DFT results

La2SbSe (space group No. 227), biaxially strained by +1.2% in the (001) plane by OFR2 (remark: doubtful: differences from other cells or methods may come from unequal k-meshes, smearings or other settings) => density of states within about 0.4 eV of the Fermi level 0.493 states/eV per atom
Pt2Al (space group Pmma), -3% biaxial strain in the (100) plane, other dimensions held by r²SCAN => density of states within about 0.4 eV of the Fermi level 0.214 states/eV per atom, energy relative to the unstrained cell 48.56 meV/atom, mean in-plane stress, positive in tension -19.28 GPa
In5AlN4Sb2 (space group No. 156) by HSE06 => density of states within about 0.4 eV of the Fermi level 0.207 states/eV per atom
Pd5S5O3 (space group No. 8) by MS1 => density of states within about 0.4 eV of the Fermi level 0.389 states/eV per atom
FeNbF6 (space group Fm-3m), no spin by LDA => density of states within about 0.4 eV of the Fermi level 1.288 states/eV per atom, energy relative to the ferromagnetic start 1214 meV per Fe atom
P9Se4S2 (space group No. 2) by r²SCAN => density of states within about 0.4 eV of the Fermi level 0.223 states/eV per atom
MnPd3Ni12 (space group P4/mmm) by r²SCAN => density of states within about 0.4 eV of the Fermi level 1.001 states/eV per atom, spin polarisation near the Fermi level -69.22 %, largest spin moment on one atom 3.664 μB
TiVPb2S8 (space group No. 164) by r²SCAN => density of states within about 0.4 eV of the Fermi level 0.315 states/eV per atom, spin polarisation near the Fermi level 65.11 %, largest spin moment on one atom 1.448 μB